Computed values

Compound	Symmetry	Theory	Calculated bandgap energy [eV]
MgTiN2	Pmmn	DFT-HSE06	2.0
CuAuH2S2	Cmme	DFT-HSE06	2.2
Zn2In(BO3)Br2	R3	DFT-HSE06	3.8
Th2Tc3Ga	Cmcm	DFT-r2SCAN	0.0
lithium palladium hydride LiPd2H	I4/mmm	DFT-r2SCAN	0.0
BiMnCrTe4	R3m	DFT-HSE06	0.0
gold scandium oxide AuScO2	P6_3/mmc	DFT-HSE06	3.0
PbSi5O12	C2/m	DFT-HSE06	4.5
rubidium magnesium hydride Rb3Mg2H7	I4/mmm	G0W0 with spin-orbit coupling	5.8
Ca2SeS	R-3m	DD-RSH-CAM with spin-orbit coupling	3.7
NaMn2SbSe	I4mm	DFT-HSE06	1.1
cobalt nickel phosphide Co2NiP6	P2_1/c	DFT-HSE06	0.0